Calculated properties

| Crystal | Symmetry | System | Method | Lowest optical phonon at the zone centre (negative if imaginary) [cm⁻¹] |
|---|---|---|---|---|
| ZrPtGe | F-43m | -1% uniaxial strain along [110] | PBEsol | 176.6 |